Computed values

CrNi (#123), (110)-oriented surface
functional: r²SCAN
surface energy: 2.41 J/m2

Ag₂Be₉S₁₀ (#115), (001)-oriented surface
functional: r²SCAN
surface energy: 0.78 J/m2

YRe₂SiC (#63), (110)-oriented surface
functional: r²SCAN
surface energy: 2.23 J/m2

Y₄Ni₃ZrO₁₄ (#166), (101̄7)-oriented surface, spin polarization neglected
functional: r2SCAN+U
remark: may be polar
surface energy: 1.48 J/m2

CoCrB₂O₆ (#15), (001)-oriented surface
functional: r2SCAN+U
surface energy: 1.05 J/m2

LuS2 (P4/nmm), (100) surface
functional: r2SCAN+rVV10
surface energy: 0.70 J/m2

Zr₈Ta₃SbO₂₆ (#30), (001)-oriented surface
functional: r²SCAN
remark: may be polar
surface energy: 1.78 J/m2

V₇WO₁₆ (#69), (010)-oriented surface
functional: r²SCAN
surface energy: 0.66 J/m2

BaLa3LuSi3O13 (P63), (0001) surface
functional: r²SCAN
remark: may be polar
surface energy: 1.10 J/m2

Cs2Rb8Cr11Te16 (P1), (010) surface
functional: r²SCAN
remark: may be polar
surface energy: 0.21 J/m2

spinel MnRh₂O₄, (211)-oriented surface
functional: r²SCAN
remark: may be polar
surface energy: 1.68 J/m2

Ca₃Zn₄ON₄ (#166), (011̄8)-oriented surface
functional: r²SCAN
surface energy: 0.91 J/m2

CaBeSi (#194), (112̄4)-oriented surface
functional: r²SCAN
surface energy: 1.18 J/m2

Nb₃W (#71), (001)-oriented surface
functional: r²SCAN
surface energy: 2.55 J/m2

yttrium hexaboride (YB₆) (#221), (110)-oriented surface
functional: r²SCAN
surface energy: 1.65 J/m2

Mg₇SiN₆ (#72), (233)-oriented surface
functional: r²SCAN
remark: perhaps lowered by a distortion
surface energy: 1.64 J/m2

ZrNb₇ (#166), (213̄1)-oriented surface
functional: r²SCAN
surface energy: 2.18 J/m2

Be₂PdSe₃ (#131), (116)-oriented surface
functional: r²SCAN
surface energy: 0.64 J/m2

K₂Ge₂O₃ (#199), (210)-oriented surface
functional: r²SCAN
surface energy: 0.57 J/m2

V₄CAs₃ (#194), (101̄7)-oriented surface
functional: PBEsol
surface energy: 1.92 J/m2

MgSb2 (I4122), (100) surface
functional: r2SCAN+rVV10
remark: may be polar
surface energy: 0.64 J/m2

chalcopyrite zinc tin nitride (#122), (111)-oriented surface
functional: r²SCAN
remark: may be polar
surface energy: 1.93 J/m2

Nb4Fe5Sb4 (P-43m), (111) surface
functional: r²SCAN
surface energy: 1.67 J/m2

gallium sesquiselenide (Ga₂Se₃) (#12), (201̄)-oriented surface
functional: r²SCAN
surface energy: 0.11 J/m2